crystal & space group & case & theory & result \\
\hline
Ag$_{3}$Na$_{3}$P$_{2}$ & R$\bar{3}$m & - & r2SCAN shifted to the HSE06 gap & refractive index n (λ → ∞) 3.28; high-frequency dielectric constant 10.8; index of refraction at 589 nm 4.07; long-wavelength Δn 0.585; Δn at 589 nm 1.052; energy at which direct absorption first reaches 1 per micrometre 1.09 eV \\
LiNpO$_{6}$P & P$\bar{1}$ & - & r2SCAN+U & Np 6d orbital occupancy per atom 1.6; DOS-weighted average of E − E$_{VBM}$ over occupied Np 6d states -3.57 eV; Np 5f orbital occupancy per atom 3.7; DOS-weighted average of E − E$_{VBM}$ over occupied Np 5f states -1.42 eV; P 3p orbital occupancy per atom 1.0; DOS-weighted average of E − E$_{VBM}$ over occupied P 3p states -4.97 eV \\
Zn$_{4}$Au$_{2}$Ni & I4/mmm & - & r2SCAN & 450 nm reflectance 57 %; 550 nm reflectance 63 %; 633 nm reflectance 69 %; 650 nm reflectance 72 % \\
HAsTeO$_{5}$ & P2$_{1}$/c & - & r2SCAN+rVV10 & electron effective mass along a 0.68 m0; b-axis electron effective mass 1.0 m0; conduction-band effective mass normal to the (001) plane 1.2 m0 \\
Li3Cr2PuS6 & C2/m & - & r2SCAN & Cr magnetic moment 2.88 μ_B; Pu magnetic moment 4.63 μ_B \\
In$_{2}$Ir$_{5}$B$_{4}$ & Cm & - & r2SCAN & absorptive part of the interband relative permittivity at 0.5 eV 38; absorptive part of the interband relative permittivity at 0.75 eV 24; absorptive part of the interband relative permittivity at 1 eV 25; absorptive part of the interband relative permittivity at 1.25 eV 20; absorptive part of the interband relative permittivity at 1.5 eV 17; absorptive part of the interband relative permittivity at 2 eV 17 \\
SnTiCu$_{2}$ & Pmmn & Sn-119 Mossbauer data & r2SCAN & isomer shift (IS) at the Sn site relative to CaSnO$_{3}$ or SnO$_{2}$ 1.54 mm/s; Mössbauer quadrupole splitting of tin -1.03 mm/s; Sn-site V$_{zz}$ 11.6 ×10²¹ V/m²; Sn-site field-gradient asymmetry parameter 0.69 \\
Sn$_{2}$GeTe$_{3}$ & Pm & - & r2SCAN + SOC & VB spin splitting 77 meV; spin-splitting coefficient α$_{VB}$ 2.3 eV Å; conduction-electron spin splitting 67 meV; CB spin-splitting coefficient α 1.8 eV Å \\
Al$_{3}$CoSc & Pnma & - & r2SCAN & absorption cross section per unit volume of a small sphere in water from 400 to 700 nm 14 μm²/μm³; absorption cross section per unit volume of a small sphere in water from 700 to 1350 nm 7.3 μm²/μm³ \\
B$_{4}$O$_{5}$F$_{2}$ & C2/m & - & r2SCAN+rVV10 & B–F nearest-neighbor distance 1.35 angstrom; B–O nearest-neighbor distance 1.35 angstrom \\
La$_{2}$Y$_{2}$CBi$_{2}$ & I4/mmm & - & r2SCAN+rVV10 & volume per atom 28.4 Å³ per atom \\
GaNi$_{2}$Er$_{6}$ & Immm & - & r2SCAN & C$_{44}$ 32.2 GPa; C$_{55}$ 24.2 GPa; C$_{66}$ 29.8 GPa \\
PtCaSi & P2$_{1}$/c & - & r2SCAN & Ca-site V$_{zz}$ -1.30 ×10²¹ V/m²; Ca-site field-gradient asymmetry parameter 0.44; magnitude of e²qQ/h at the Ca site 1.28 MHz; highest Ca NQR frequency 0.269 MHz; Si-site V$_{zz}$ -3.21 ×10²¹ V/m²; Si-site field-gradient asymmetry parameter 0.74 \\
SnNiFeMn & F$\bar{4}$3m & - & r2SCAN & average Bader volume per Mn atom 11.6 Å³; average Bader volume per Fe atom 12.8 Å³; average Bader volume per Ni atom 13.3 Å³; average Bader volume per Sn atom 17.1 Å³ \\
InTi$_{3}$ & I4/mmm & - & r2SCAN & E$_{form}$ -0.20 eV/atom \\
CuPtZr & I4mm & - & r2SCAN & real part of the dielectric function at 633 nm 10; ε$_{2}$ at 633 nm 17 \\
double perovskite InBa$_{2}$SbO$_{6}$ & - & - & r2SCAN & E$_{form}$ -2.41 eV/atom \\
FeAg$_{3}$Br$_{2}$F$_{6}$ & C2 & - & r2SCAN+U & electronic density of states at the Fermi level N(E$_{F}$) 0.36 per eV per atom \\
CrMnAsO$_{6}$ & P4$_{2}$nm & - & r2SCAN+U shifted to the HSE06 gap & refractive index for 589 nm light polarised normal to the c axis 2.44; index of refraction for c-polarized light (589 nm) 2.62 \\
Rh$_{4}$TiY$_{2}$As$_{3}$ & P$\bar{4}$m2 & - & r2SCAN & absorption cross section per unit volume of a small sphere in water from 400 to 700 nm 12 μm²/μm³; absorption cross section per unit volume of a small sphere in water from 700 to 1350 nm 4.8 μm²/μm³ \\
ZrGa6Al & Cmmm & - & r2SCAN & hyperbolic bandwidth 0.00 eV; average interband contribution to Im(ε) in the 800–2500 nm range 69 \\
PaTlK$_{2}$S$_{4}$ & P2/m & - & r2SCAN+rVV10 & Pa 5f orbital occupancy per atom 1.7; DOS-weighted average of E − E$_{VBM}$ over occupied Pa 5f states -1.61 eV; S 3p orbital occupancy per atom 4.6; DOS-weighted average of E − E$_{VBM}$ over occupied S 3p states -2.17 eV \\
Rb6Au2BrCl3 & C2/m & - & r2SCAN+rVV10 & m$_{h}$* along b 1.4 m0; hole mass along an axis tilted 18° from [101] 49 m0 \\
FeSi-type AlPt & - & - & r2SCAN & absorption cross section per unit volume of a small sphere in water from 400 to 700 nm 13 μm²/μm³; absorption cross section per unit volume of a small sphere in water from 700 to 1350 nm 2.9 μm²/μm³ \\